r2SCAN+rVV10, against HSE06's band edges predicts that a substitutional C impurity at the N site in hexagonal BN has a depth of the deepest carbon defect level of 2.54 eV and an acceptor transition level relative to the valence band maximum of 2.54 eV.